DFT results

Formula; Case; Theory; Remark; Result
a 2-atom In cluster on bare RuO2(110); lowest flat-lying form; GGA-PBEsol; the slab's magnetism may be an artefact; "shortest In-In distance in the cluster 3.63 Å; shortest distance to a surface O atom 2.13 Å; sum of the Bader charges of the cluster atoms 1.46 e; net Hirshfeld spin moment of the cluster 0.0 Bohr magnetons; E_adh (vs. isolated cluster at its as-adsorbed geometry, positive if bound) 4.96 eV"
indium cluster (n = 2) on a monolayer MoTe₂ support; lowest flat-lying form; r2SCAN+rVV10; -; "shortest In-In distance in the cluster 3.28 Å; shortest distance to a surface Te atom 3.04 Å; sum of the Bader charges of the cluster atoms 0.66 e; net Hirshfeld spin moment of the cluster 0.7 Bohr magnetons; E_adh (vs. isolated cluster at its as-adsorbed geometry, positive if bound) 1.48 eV"
a 2-atom In cluster on bare TiC(100); lowest flat-lying form; r2SCAN+rVV10; -; "shortest In-In distance in the cluster 3.22 Å; shortest distance to a surface C atom 2.35 Å; sum of the Bader charges of the cluster atoms 0.65 e; net Hirshfeld spin moment of the cluster 0.0 Bohr magnetons; E_adh (vs. isolated cluster at its as-adsorbed geometry, positive if bound) 3.30 eV"